amorphous In54Sn26Zn20 oxide was studied in r2SCAN+rVV10 (remark: a learned potential made the glass), where its density equals 6.681 g/cm³, its elastic modulus (E) equals 108 GPa, its average cation CN equals 5.48, its avg. bond length equals 2.110 Å and its energy of formation from the elements equals -1.74 eV per atom.
Within r2SCAN+rVV10, amorphous Sn40Ga38Zn22 oxide (remark: a learned potential made the glass) is found to have a density of 5.882 g/cm³, an elastic modulus (E) of 118 GPa, an average cation CN of 5.02, an avg. bond length of 1.990 Å and an energy of formation from the elements of -1.82 eV per atom.
Fe$_{55}$Co$_{25}$Hf$_{20}$ metallic glass was studied in DFT-r2SCAN (remark: a learned potential made the glass), where its density equals 9.997 g/cm³, its mean coordination number equals 12.5, its avg. bond length equals 2.681 Å and its energy of formation from the elements equals -0.0136 eV per atom.
amorphous 88.7HfO$_2$·8.2SiO$_2$·3.1Al$_2$O$_3$ was studied in r2SCAN+rVV10 (remark: a learned potential made the glass), where its density equals 8.589 g/cm³, its elastic modulus (E) equals 141 GPa, its average cation CN equals 6.13, its avg. bond length equals 2.069 Å and its energy of formation from the elements equals -3.63 eV per atom.
Within r2SCAN+rVV10, amorphous Sb46Ge10Te44 (remark: a learned potential made the glass) is found to have a density of 5.878 g/cm³, an elastic modulus (E) of 24.4 GPa, a mean coordination number of 2.83, an avg. bond length of 2.857 Å and an energy of formation from the elements of 0.0486 eV per atom.
Within a learned potential, a-As$_{24}$Sb$_{14}$Se$_{62}$ is found to have a density of 4.602 g/cm³, a number density of atoms of 32.99 atoms/nm³ and a mean coordination number of 2.471.
amorphous Zr67Ti25Ta8 oxide was studied in r2SCAN+rVV10 (remark: a learned potential made the glass), where its density equals 5.468 g/cm³, its elastic modulus (E) equals 134 GPa, its average cation CN equals 6.34, its avg. bond length equals 2.084 Å and its energy of formation from the elements equals -3.52 eV per atom.
Within DFT-r2SCAN, Co$_{75}$Ta$_{16}$Fe$_9$ metallic glass (remark: a learned potential made the glass) is found to have a density of 10.76 g/cm³, a mean coordination number of 12.5, an avg. bond length of 2.592 Å and an energy of formation from the elements of 0.0567 eV per atom.
Within r2SCAN+rVV10, amorphous 76.2SiO$_2$-18CaO-5.8Y$_2$O$_3$ (mol%) (remark: a learned potential made the glass) is found to have a density of 2.768 g/cm³, an elastic modulus (E) of 71.1 GPa, an average cation CN of 4.57, an avg. bond length of 1.890 Å and an energy of formation from the elements of -3.14 eV per atom.
amorphous 87SnO$_2$·13Al$_2$O$_3$ was studied in r2SCAN+rVV10 (remark: a learned potential made the glass), where its density equals 6.008 g/cm³, its elastic modulus (E) equals 139 GPa, its average cation CN equals 5.66, its avg. bond length equals 2.024 Å and its energy of formation from the elements equals -2.02 eV per atom.
Within r2SCAN+rVV10, amorphous Si36S43Se21 (remark: a learned potential made the glass) is found to have a density of 2.298 g/cm³, an elastic modulus (E) of 13.1 GPa, a mean coordination number of 2.73, an avg. bond length of 2.197 Å and an energy of formation from the elements of -0.519 eV per atom.
Within r2SCAN+rVV10, a-Hf$_{0.65}$La$_{0.19}$Mg$_{0.16}$O$_{1.082}$N$_{0.442}$ (remark: a learned potential made the glass) is found to have a density of 8.274 g/cm³, an elastic modulus (E) of 136 GPa, an average cation CN of 5.88, an avg. bond length of 2.199 Å and an energy of formation from the elements of -3.02 eV per atom.